The reaction AlCl2* → AlCl* + Cl* (decomposition of an adsorbed fragment; the group's Cl moves to a surface Ge atom that is bonded to its site, and its Al atom bonds to a surface Ge atom that is two bonds from its site) at neighbouring atoms of two dimers in one row (Ge-AlCl2 and Ge-Cl) on otherwise clean germanium (001)-(2×1) surface (2.56 nm² cell) was studied in HSE06-D3(BJ)//r²SCAN+rVV10 (remark: not checked against measurements; a state with two lone dangling bonds may have a lower, spin-polarized form; the surface rearranged as it relaxed), where its energy of reaction equals 0.97 eV. Within r²SCAN+rVV10 on rescaled PBEsol geometries, a (40-43) slab of cobalt (space group P63/mmc) (unreconstructed, terrace ending in a close pair of planes, vicinal to (10-11), second lowest-energy edge termination in PBEsol, whose least coordinated atom is Co with 6 neighbours) (remark: not checked against measurements; a single point with large forces left, so relaxing it would change the energy) is found to have a specific surface energy of 2.97 J/m2. Experimentally, Co (Fm-3m) has a mean surface energy of 2.282 J/m² (high temperature, near melting point). An O atom (bonded to 2 Ga and 2 Zn at 1.87 to 2.20 Å) in amorphous 1:4:1 indium-gallium-zinc oxide (defect-free, quenched sample 4) was studied in LAK on r²SCAN geometries (remark: such values missed their lab check; a learned potential made the glass), where its C_Q (e²qQ/h) of ¹⁷O equals -3.77 MHz. An O atom (bonded to 2 In and 1 Ga; to 3 In without the defect; 2.40 Å from the defect) at interstitial H (charge -1; as H on metal; nearest metals In at 1.8 Å, In at 2.0 Å, Ga at 2.7 Å, In at 3.5 Å and In at 3.6 Å) in amorphous In-Ga oxide (In:Ga = 2:1) was studied in r2SCAN (remark: not checked against measurements; a learned potential made the glass; usually not the lowest form at this charge; includes a lasting rearrangement of the glass; without the cell's charged background, about 0.2 eV higher per unit of positive charge; with the core hole its sign may differ), where its ΔEB(O 1s, initial state) with respect to the pristine-film O average equals -0.27 eV and its defect-induced initial-state shift in the O 1s binding energy of the same atom equals -0.15 eV. interstitial H in non-crystalline In-Zn oxide of metal ratio In:Zn = 2:1 (Fermi level at the conduction band minimum, against ½H2) was studied in HISS (remark: a learned potential made the glass; the activation energy is too high, to judge by measurements), where its standard deviation among samples of the sum E_f(most stable site) + long-range Em, charge +1 equals 0.10 eV. Within LAK on r²SCAN geometries, a Zn atom (bonded to 4 O; to 5 O without the defect; 2.41 Å from the defect) at an O vacancy (charge 0; the missing O was bonded to 3 In and 1 Zn; nearest metals In at 2.2 Å, In at 2.3 Å, Zn at 2.4 Å, Zn at 3.2 Å and Zn at 3.2 Å) in amorphous 2:1:3 indium-gallium-zinc oxide (remark: such values missed their lab check; a learned potential made the glass; it may ionize in a larger cell; includes a lasting rearrangement of the glass) is found to have an electric quadrupole interaction constant C_Q(⁶⁷Zn) of 20.2 MHz. Within binary-encounter-Bethe (BEB) theory on G0W0 levels//ωB97X-D3(BJ), gaseous PdF(hfac) (name: fluoro(hexafluoroacetylacetonato)palladium) (remark: not checked against measurements) is found to have a peak electron-impact TICS of 24.3 Å² and an electron impact energy at maximum σ_ion of 106 eV. Germanium diffusing by the vacancy mechanism in niobium disilicide (space group P6222) (on Si's site, paired with a vacancy of Si) was studied in RPBE on r²SCAN geometries (remark: not checked against measurements; activation energies built on it missed their lab check), where its activation energy for migration within the (001) plane equals 0.81 eV, its upper bound on the migration barrier for three-dimensional diffusion equals 0.84 eV and its peak energy of the highest impurity–vacancy exchange step, measured from the most strongly bound impurity–vacancy pair equals 0.46 eV.